Simulation summary

[r2SCAN+rVV10] Rb12O3Br5 (space group P-62m): bulk modulus = 15 GPa
[DFT-r2SCAN] Lu2Co2Al (space group Immm, orthorhombic): bulk modulus = 97 GPa